Computed values

crystal	symmetry	method	result
V2AlN	P63/mmc	DFT (r2SCAN)	unsigned quadrupole coupling constant (QCC) of Al 12.9 MHz; highest NQR transition frequency for Al 3.88 MHz; EFG tensor eigenvalue V_zz for N 0.35 ×10²¹ V/m²; nitrogen electric field gradient (EFG) asymmetry parameter 0.44; unsigned quadrupole coupling constant (QCC) of N 0.175 MHz; highest NQR transition frequency for N 0.150 MHz
C2H5CuINS	P31c	r2SCAN+rVV10	unsigned quadrupole coupling constant (QCC) of Cu 18.0 MHz; highest NQR transition frequency for Cu 9.07 MHz; EFG tensor eigenvalue V_zz for S 16.8 ×10²¹ V/m²; sulfur electric field gradient (EFG) asymmetry parameter 0.15; unsigned quadrupole coupling constant (QCC) of S 28.3 MHz; highest NQR transition frequency for S 14.2 MHz
SrCuF4	I41/a	r2SCAN+U	unsigned quadrupole coupling constant (QCC) of Cu 113 MHz; highest NQR transition frequency for Cu 56.6 MHz; EFG tensor eigenvalue V_zz for F 8.90 ×10²¹ V/m²; fluorine electric field gradient (EFG) asymmetry parameter 0.25
LaCoSb2	P4/nmm	DFT (r2SCAN)	unsigned quadrupole coupling constant (QCC) of Co 22.8 MHz; highest NQR transition frequency for Co 4.49 MHz
Sc2Mg2Ni3	R-3m	DFT (r2SCAN)	unsigned quadrupole coupling constant (QCC) of Mg 6.94 MHz; highest NQR transition frequency for Mg 2.08 MHz
Hf2NbSi2	P4/mbm	DFT (r2SCAN)	unsigned quadrupole coupling constant (QCC) of Nb 10.5 MHz; highest NQR transition frequency for Nb 1.76 MHz; EFG tensor eigenvalue V_zz for Si 1.84 ×10²¹ V/m²; silicon electric field gradient (EFG) asymmetry parameter 0.70
K2Li2CeSe4	C2/m	r2SCAN+rVV10	unsigned quadrupole coupling constant (QCC) of Li 0.033 MHz; highest NQR transition frequency for Li 0.017 MHz; EFG tensor eigenvalue V_zz for Ce 6.85 ×10²¹ V/m²; cerium electric field gradient (EFG) asymmetry parameter 0.02
Sc2TaIr9	P4/mmm	DFT (r2SCAN)	unsigned quadrupole coupling constant (QCC) of Ta 251 MHz; highest NQR transition frequency for Ta 53.7 MHz
Sc2HfZr3N6	C2/m	DFT (r2SCAN)	unsigned quadrupole coupling constant (QCC) of Hf 152 MHz; highest NQR transition frequency for Hf 31.1 MHz
LaHfPd6	P4/mmm	DFT (r2SCAN)	unsigned quadrupole coupling constant (QCC) of Hf 268 MHz; highest NQR transition frequency for Hf 57.4 MHz
LuNi	Pnma	DFT (r2SCAN)	unsigned quadrupole coupling constant (QCC) of Ni 11.3 MHz; highest NQR transition frequency for Ni 6.12 MHz
CsMnMo2O8	C2/m	r2SCAN+U	unsigned quadrupole coupling constant (QCC) of Mn 36.6 MHz; highest NQR transition frequency for Mn 11.0 MHz; EFG tensor eigenvalue V_zz for Mo 1.02 ×10²¹ V/m²; molybdenum electric field gradient (EFG) asymmetry parameter 0.15; unsigned quadrupole coupling constant (QCC) of Mo 0.544 MHz; highest NQR transition frequency for Mo 0.162 MHz
La10In3Sb3	P-62m	DFT (r2SCAN)	unsigned quadrupole coupling constant (QCC) of Sb 84.3 MHz; highest NQR transition frequency for Sb 22.8 MHz
Co(NO3)2·2H2O	P21/c	r2SCAN+U+rVV10	unsigned quadrupole coupling constant (QCC) of N 0.387 MHz; highest NQR transition frequency for N 0.373 MHz
Rb2IClF6	P1	DFT (r2SCAN)	unsigned quadrupole coupling constant (QCC) of Cl 8.96 MHz; highest NQR transition frequency for Cl 4.51 MHz
VCrB2	Amm2	DFT (r2SCAN)	unsigned quadrupole coupling constant (QCC) of Cr 7.12 MHz; highest NQR transition frequency for Cr 3.56 MHz
SrCaMnRuO6	P21	r2SCAN+U	unsigned quadrupole coupling constant (QCC) of Ca 1.87 MHz; highest NQR transition frequency for Ca 0.396 MHz; EFG tensor eigenvalue V_zz for Mn 3.32 ×10²¹ V/m²; manganese electric field gradient (EFG) asymmetry parameter 0.06; unsigned quadrupole coupling constant (QCC) of Mn 26.5 MHz; highest NQR transition frequency for Mn 7.95 MHz
Ca2Au3Al4Ge2	Cmmm	DFT (r2SCAN)	unsigned quadrupole coupling constant (QCC) of Ge 33.7 MHz; highest NQR transition frequency for Ge 5.59 MHz
La2Pd3ZnAl4	P-4m2	DFT (r2SCAN)	unsigned quadrupole coupling constant (QCC) of Zn 8.91 MHz; highest NQR transition frequency for Zn 2.67 MHz
CuNbO3	R-3c	DFT (r2SCAN)	unsigned quadrupole coupling constant (QCC) of Nb 24.1 MHz; highest NQR transition frequency for Nb 4.02 MHz; EFG tensor eigenvalue V_zz for O -2.59 ×10²¹ V/m²; oxygen electric field gradient (EFG) asymmetry parameter 0.88; unsigned quadrupole coupling constant (QCC) of O 1.60 MHz; highest NQR transition frequency for O 0.432 MHz
SrNb2O3(PO4)2	R-3m	DFT (r2SCAN)	unsigned quadrupole coupling constant (QCC) of Nb 28.1 MHz; highest NQR transition frequency for Nb 4.69 MHz; EFG tensor eigenvalue V_zz for P -4.05 ×10²¹ V/m²; phosphorus electric field gradient (EFG) asymmetry parameter 0.00
Ag6GeO4(SO4)	I41/amd	DFT (r2SCAN)	unsigned quadrupole coupling constant (QCC) of S 0.292 MHz; highest NQR transition frequency for S 0.146 MHz
C10H22I2N10NiS2	P-1	r2SCAN+rVV10	unsigned quadrupole coupling constant (QCC) of S 38.9 MHz; highest NQR transition frequency for S 21.4 MHz; EFG tensor eigenvalue V_zz for I -3.87 ×10²¹ V/m²; iodine electric field gradient (EFG) asymmetry parameter 0.80; unsigned quadrupole coupling constant (QCC) of I 64.4 MHz; highest NQR transition frequency for I 17.6 MHz
C14H12BrNO4	C2	r2SCAN+rVV10	unsigned quadrupole coupling constant (QCC) of Br 538 MHz; highest NQR transition frequency for Br 269 MHz
Y2Ga2GeSi	Amm2	DFT (r2SCAN)	unsigned quadrupole coupling constant (QCC) of Ge 42.4 MHz; highest NQR transition frequency for Ge 6.51 MHz; EFG tensor eigenvalue V_zz for Si 3.47 ×10²¹ V/m²; silicon electric field gradient (EFG) asymmetry parameter 0.79
PbSnVCl6	P-31c	r2SCAN+U+rVV10	unsigned quadrupole coupling constant (QCC) of V 0.023 MHz; highest NQR transition frequency for V 0.005 MHz; EFG tensor eigenvalue V_zz for Cl -8.41 ×10²¹ V/m²; chlorine electric field gradient (EFG) asymmetry parameter 0.74; unsigned quadrupole coupling constant (QCC) of Cl 16.6 MHz; highest NQR transition frequency for Cl 9.02 MHz
Ba2CaPd4Sb3	P-4m2	r2SCAN+rVV10	unsigned quadrupole coupling constant (QCC) of Ca 3.95 MHz; highest NQR transition frequency for Ca 0.847 MHz
CuTaVS4	Imma	DFT (r2SCAN)	unsigned quadrupole coupling constant (QCC) of Ta 907 MHz; highest NQR transition frequency for Ta 193 MHz; EFG tensor eigenvalue V_zz for V 2.23 ×10²¹ V/m²; vanadium electric field gradient (EFG) asymmetry parameter 0.20; unsigned quadrupole coupling constant (QCC) of V 2.81 MHz; highest NQR transition frequency for V 0.600 MHz
Li2(BF4)F	I41/amd	DFT (r2SCAN)	unsigned quadrupole coupling constant (QCC) of B 0.081 MHz; highest NQR transition frequency for B 0.040 MHz
AlB2-type ThAl2	-	DFT (r2SCAN)	unsigned quadrupole coupling constant (QCC) of Al 0.584 MHz; highest NQR transition frequency for Al 0.175 MHz
KGa(SeO3)2	Pnma	DFT (r2SCAN)	unsigned quadrupole coupling constant (QCC) of Ga 5.81 MHz; highest NQR transition frequency for Ga 2.97 MHz
Cd2SiO4	Fddd	DFT (r2SCAN)	unsigned quadrupole coupling constant (QCC) of O 2.75 MHz; highest NQR transition frequency for O 0.785 MHz